DFT results

formula & space group & case & functional & remark & result \\
\hline
[Zn(OH)$_{2}$(H$_{2}$O)$_{3}$](aq) & - & distorted trigonal bipyramidal, singlet & B3LYP-D4/C-PCM with no outer waters & - & highest vibrational wavenumber in the harmonic approximation 3837 cm⁻¹ \\
F-adsorbed Ir(111) (θ = 3.9 F/nm², initially adsorbate-free surface) & - & reaction F(g) → F(surface), 0.76 nm² surface cell & r²SCAN+rVV10 & this method missed its lab check & integral reaction energy at this coverage, averaged from zero coverage -3.51 eV \\
amorphous indium gallium zinc oxide with an atomic ratio of In:Ga:Zn = 4:1:1 & - & O atom (neighbours In at 2.12 Å (which has 5 O), In at 2.17 Å (6 O), In at 2.23 Å (5 O), In at 2.24 Å (6 O); 2.74 Å from the defect) at an O vacancy (charge +1; the missing O was bonded to 4 In; nearest metals In at 2.2 Å, In at 2.2 Å, In at 2.3 Å, In at 2.7 Å and In at 3.8 Å) & HSE06 on r²SCAN geometries & not checked against measurements; a learned potential made the glass; it may ionize in a larger cell; this form is never the stable one in HSE06 & isotropic hyperfine interaction constant of the ¹⁷O nucleus -97.0 MHz; smallest-magnitude principal value of the ¹⁷O hyperfine tensor -86.0 MHz; principal ¹⁷O HFCC (middle in magnitude) -87.0 MHz; principal value of A(¹⁷O) with the largest magnitude -118 MHz \\
diamond cubic Si & Fd-3m & Zn on Si's site next to interstitial F, charge 0, spin 1/2, about Cs symmetry, nucleus: Si with 3 Si at 2.32 to 2.34 Å and 1 Zn at 2.51 Å, with the most spin & DD-PBE0 on HSE06 geometries & - & Voronoi spin population of the atom 0.273 electrons \\